Computed values

TASK run on N_O near the a-SiO2/a-InGaZnO4 interface, 6.5 Å into the amorphous InGaZnO4 from interface 1 (remark: one site in one model; a metastable level in HSE06; the glass itself may hold the carrier; the same calculation in HSE06 missed its lab check) finished: (0/-1) charge transition level above the a-InGaZnO4 VBM = 0.88 eV